GGA-PBEsol gives Y2O (space group P-3m1) a K_0 of 85 GPa.
MS-PBEl predicts that Y2FeC2 (space group C2/m) (+3% biaxial strain in the (001) plane) (remark: doubtful: the cells may be in different spin or electronic states, so their differences needn't come from the stated change) has a total magnetic moment per atom of 0.17 μB per atom.
r²SCAN+rVV10 predicts that Y3AsO6 (space group R-3) has a calculated band gap of 3.03 eV.
LDA (VWN) predicts that iridium diboride (IrB2) (space group Pmmn) (10 GPa) has a N(E) within ~0.2 eV of E_F of 0.264 states/eV per atom.
r2SCAN meta-GGA predicts that Cd2Hf3O8 (space group C2/m) has a calculated density of 8.183 g/cm3, an average nearest-neighbour interatomic distance of 2.082 Å, an a of 10.74 Å, a b of 6.380 Å, a length of lattice vector c of 5.450 Å and a β angle of the conventional unit cell of 105.2 deg.
GGA-PBEsol gives Ni6LuSe8 (space group Fm-3m) (remark: without LO-TO splitting) a highest phonon wavenumber at q = 0 (without LO–TO splitting) of 280 cm-1.
r2SCAN meta-GGA predicts that ordered ZrNbTa2Si0.5Ge1.5 (space group I4mm) (+1.6% [001] uniaxial strain, lateral dimensions fixed) has a N(E) within ~0.4 eV of E_F of 0.397 states/eV per atom, an elastic strain energy of 4.790 meV atom⁻¹ and a σ (uniaxial, tension positive) of 5.434 GPa.
SG4 gives Ga7Ti3 (space group C2/m) an enthalpy of formation of -0.50 eV per atom.
GGA-PBEsol gives CaNiBr6 (space group R-3) an orientationally averaged effective hole mass (harmonic average) of 0.758 m0, a Voigt–Reuss–Hill shear modulus of 9.82 GPa, a VRH Young's modulus of 26.70 GPa, a single-crystal elastic constant C11 of 44.21 GPa and a single-crystal elastic constant C12 of 21.99 GPa.
r2SCAN meta-GGA gives CuAg (space group P4/mmm) (remark: doubtful) a Fermi velocity averaged over the Fermi surface of 12.45 10⁵ m/s.
r2SCAN meta-GGA gives ZnCuNi2 (space group Fm-3m) an enthalpy of formation of -0.10 eV per atom.
MACE-MPA-0 (machine-learned potential) predicts that PtHfGe (space group Pnma) (+1.5% biaxial strain parallel to (010), zero out-of-plane strain) has an elastic strain energy of 9.884 meV atom⁻¹ and a mean in-plane stress (negative in compression) of 5.880 GPa.